With rVV10, we obtain for an isolated sheet of InSbSTe₂ (space group Pm) (1L nanosheet) (remark: doubtful) an electron affinity of 5.13 eV. With r2SCAN+SOC, we obtain for ordered PdIn₀.₇₅Al₀.₂₅ (space group P4/mmm) (remark: doubtful: it includes the strain energy of another functional's geometry) a formation energy of -0.64 eV/atom. Calculations on a (101) slab of ordered SrMg₀.₈Zn₀.₂ (space group P4/mmm) (8.0 Å thick film) with DFT (PBEsol) (remark: doubtful) yield a density of states within about 0.2 eV of the Fermi level of 1.262 states/eV per atom. With DFT (PBEsol), we obtain for Te-site As in HgCd₃Se₂Te₂ (space group Amm2) (1 of 8 replaced) a substitution energy of 1.28 eV. With hybrid DFT (HSE06), we obtain for a (001) slab of NiPt₃Ta (space group C2/c) (4.4 Å thick film) a work function of 5.15 eV. With DFT (r2SCAN), we obtain for a neutral Pt-on-Sn antisite defect (site 2 of 3) in Sn₄Pt₃RhCa₂ (space group P4̄m2) (supercell size: 30 atoms) a density of states within about 0.4 eV of the Fermi level of 0.481 states/eV per atom. Calculations on Cr₅Re (space group P1̄) with PET-OMat-S (machine-learned potential) yield a bulk modulus of 236 GPa. Calculations on Ga-site Si in Ga₂Mg₅Ca (space group Immm) (1 of 6 replaced) with DFT (LDA) (remark: doubtful: it includes the strain energy of another functional's geometry) yield a substitution energy of 0.05 eV. Calculations on a (001) slab of CoTi (space group Cmcm) (6.0 Å thick film) with HSE12 yield a density of states within about 0.2 eV of the Fermi level of 0.328 states/eV per atom. Calculations on a (110) slab of β-RbSiH₃ (14.0 Å thick film) with DFT (r2SCAN) yield an ionization potential of 4.25 eV. Calculations on the neutral K vacancy in CuFeK₂C₆N₆ (space group P1̄) (supercell size: 32 atoms) with DFT (PBEsol) yield a calculated widest gap near the Fermi level of 3.465 eV and a calculated gap between filled and empty levels of 0.000 eV. With DFT (PBEsol), we obtain for GaAl₂Mn₃Sc₆C₃ (space group C2/m) a volume of 14.8 Å³/atom.